| crystal | space group | case | theory | remark | substitution energy E$_{sub}$ [eV] |
|---|---|---|---|---|---|
| orthorhombic O$_{2}$Sn | Cmmm | Ti substitutional on Sn (TiSn) (site 2 of 2), doped at 1 in 8, biaxially strained by -2.4% in the (110) plane | PBE | - | -4.2 |
| tetragonal C$_{3}$HfTa$_{2}$ | I4/mmm | B substitutional on C (BC) (next to 4 Hf and 2 Ta), site fraction 1/15 | PBE | doubtful: it includes the strain energy of another functional's geometry | 0.8 |
| wurtzite SiGe | P63mc | P substituting for Ge, 1 in 24 | MS2 | doubtful: it includes the strain energy of another functional's geometry | 0.4 |
| tetragonal BaIr$_{2}$P$_{2}$ | I4/mmm | Se substitutional on P (SeP), site fraction 1/10 | AM05 | doubtful: it includes the strain energy of another functional's geometry | 1.0 |